Computed values

Within r2SCAN+rVV10, a short-circuited Ir(001)/Hf0.5Zr0.5O2(001)/Ir(001) capacitor with the film in the ferroelectric Pca2_1 phase (thickness = 8 cation planes, ordered alloy configuration, misfit strain applied to the fcc Ir electrodes, abrupt interfaces and a single domain assumed, polarization w.r.t. nonpolar cubic fluorite) (remark: this method missed its lab check; the electrode is strained by up to 7.4%; an electrode reconstructed; includes any change in the interface's bonding) is found to have a change in electron Schottky barrier height on polarization reversal (P away from minus toward the electrode) of -0.83 eV and a screening length λ_eff of -0.057 Å.

a ferroelectric o-phase (Pca21) Hf0.5Zr0.5O2 (001) layer between two grounded W (110) contacts (8 cation planes thick, ordered alloy, bcc W strained to fit the film, abrupt single-domain model, polarization counted from cubic fluorite, with 1/6 O removed for each outermost cation at its top interface, at the bottom electrode) was studied in TASK on r2SCAN+rVV10 geometries (remark: the same calculation in r2SCAN+rVV10 missed its lab check; includes any change in the interface's bonding), where its change in electron Schottky barrier height on polarization reversal (P away from minus toward the electrode) equals -0.53 eV.

Within PBEsol on r2SCAN+rVV10 geometries, a shorted capacitor of polar (Pca21) Hf0.5Zr0.5O2 (001) between Ti-ended TiN(111) electrodes (8 cation planes thick, ordered alloy, rock-salt TiN strained to fit the film, abrupt single-domain model, polarization counted from cubic fluorite, with Hf in place of all the outermost cations at its top interface, at the top electrode) (remark: the same calculation in r2SCAN+rVV10 missed its lab check; includes any change in the interface's bonding) is found to have a change in electron Schottky barrier height on polarization reversal (P away from minus toward the electrode) of -0.17 eV.

a ferroelectric o-phase (Pca21) Hf0.5Zr0.5O2 (111) layer between two grounded Ru (0001) contacts (6 cation planes thick, ordered alloy, hcp Ru strained to fit the film, abrupt single-domain model, polarization counted from cubic fluorite, with Zn in place of all the outermost cations and 1 O removed for each outermost cation at its top interface, at the bottom electrode) was studied in LDA on r2SCAN+rVV10 geometries (remark: the same calculation in r2SCAN+rVV10 missed its lab check; includes any change in the interface's bonding), where its change in electron Schottky barrier height on polarization reversal (P away from minus toward the electrode) equals -0.10 eV.

a ferroelectric o-phase (Pca21) Hf0.5Zr0.5O2 (001) layer between two grounded Mo (110) contacts (8 cation planes thick, ordered alloy, bcc Mo strained to fit the film, abrupt single-domain model, polarization counted from cubic fluorite, with Ti in place of the metal of the electrode's first plane at its top interface, at the bottom electrode) was studied in TASK on r2SCAN+rVV10 geometries (remark: the same calculation in r2SCAN+rVV10 missed its lab check; a band edge is near the Fermi level in r2SCAN+rVV10, so carriers may spill into the film; electrons in the film probably pin an interface's barrier; includes any change in the interface's bonding), where its change in electron Schottky barrier height on polarization reversal (P away from minus toward the electrode) equals -0.19 eV.

Within r2SCAN+rVV10, a ferroelectric o-phase (Pca21) HfO2 (001) layer between two grounded W (110) contacts (8 cation planes thick, bcc W strained to fit the film, abrupt single-domain model, polarization counted from cubic fluorite, with 1 O removed for each outermost cation at its top interface, at the bottom electrode) (remark: this method missed its lab check; includes any change in the interface's bonding) is found to have a change in electron Schottky barrier height on polarization reversal (P away from minus toward the electrode) of -0.74 eV and a screening length λ_eff of -0.062 Å.